Computed values

Within r2SCAN+SOC, Au replacing Ag (Au(Ag)) in tetragonal intermetallic Pt₂AgZn (space group No. 123) (on 1 of 8 sublattice sites) (remark: doubtful: it includes the strain energy of another functional's geometry) is found to have a substitution energy of 0.03 eV.

Within r2SCAN, a neutral Br vacancy (V(Br)) in tetragonal ordered KBr₀.₅Cl₀.₅ (space group No. 123) (simulation box of 32 atoms) is found to have a mean outward shift of the defect site's first shell of neighbours of -0.009 Å and a largest shift of a host atom of 0.033 Å.

a (112̄0)-oriented hexagonal calcium copper phosphide CaCuP surface (space group No. 194) (slab thickness = 6.1 Å) was studied in revPBE+D3(BJ), where its ionization potential equals 4.02 eV.

Experimentally, ZrN (Fm-3m) has a work function of 3.9 eV. Within PBEsol, a (001)-oriented B1 zirconium(III) nitride surface (slab thickness = 11.5 Å) is found to have a work function of 2.45 eV.